Computed values

amorphous Si₃N₄ bearing 4.3 NH₂ groups and 4.3 NH groups per square nanometer, surface N atom (bonded to H and 2 Si, and to Al of the adsorbate; donating an H bond to N; 1.0 Å below the adsorbate-free surface's top heavy atom) beside intact adsorbed AlCl3, adsorbed at an areal density of 0.86/nm² | PBEsol ΔSCF on r²SCAN+rVV10 geometries (remark: its lab check passed, but had no case like this; one small patch, and a learned potential made the glass; the surface is metastable, as it has a lower form) | N 1s core-level binding energy (CLBE, from the surface's pre-adsorption vacuum level, aligned to one measured peak) 402.48 eV | N 1s binding energy shift relative to the substrate peak 1.32 eV
SiO₂(101) (α-cristobalite, single SiOH: 4.9 nm⁻²), N atom (in C9H27N3Sn; bonded to H, 2 C and Sn) of reacted Sn(iPr)(NMe2)3 (turned into C9H27N3Sn (with H2 from the slab, on O)), adsorbed at an areal density of 0.61/nm² | r²SCAN ΔSCF on r²SCAN+rVV10 geometries (remark: its lab check passed, but had no case like this; other products may be lower) | N 1s core-level binding energy (CLBE, from the surface's pre-adsorption vacuum level, aligned to one measured peak) 406.28 eV